Simulation summary

formula; symmetry; system; theory; result
FeCo5Al6; Cmmm; -; DFT-LDA; density of states within about 0.4 eV of the Fermi energy 0.444 states/eV per atom
γ-titanium aluminide; -; point defect La_Ti, 1 out of 16; SG4; density of states within about 0.4 eV of the Fermi energy 0.916 states/eV per atom
Ti3AlC2; P63/mmc; Au substituting for Al, 12.5% Au; HSE; density of states within about 0.4 eV of the Fermi energy 0.253 states/eV per atom
Y4Zn3Sn; R-3m; Cd substituting for Sn, 25% Cd; r2SCAN+D3(BJ)-ATM; density of states within about 0.4 eV of the Fermi energy 0.649 states/eV per atom
Hf3Zr3CoIn2; P-62m; -; WC; density of states within about 0.4 eV of the Fermi energy 1.060 states/eV per atom
Ti4Si3Ge; P2/m; point defect As_Si (site 1 of 3), 8.33% As doping; r²SCAN; density of states within about 0.4 eV of the Fermi energy 0.536 states/eV per atom
Au2Ag; I4/mmm; -; HISS; density of states within about 0.4 eV of the Fermi energy 0.230 states/eV per atom
Cr9CoIr2; Immm; -; rMS-RPBEl; "density of states within about 0.4 eV of the Fermi energy 1.020 states/eV per atom; spin polarization ratio near the Fermi energy 3.35 %; maximum site-projected spin moment 1.568 Bohr magnetons"